DFT results

- Sr4Bi2O (I4mm): PBEsol elastic stiffness c33 51.88 GPa, elastic stiffness c44 22.01 GPa, Poisson's ratio νH in the Hill approximation 0.230, polycrystalline longitudinal elastic wave velocity vl 3.447 km/s, S-wave velocity of the polycrystalline material 2.042 km/s, θD from elastic constants 214.7 K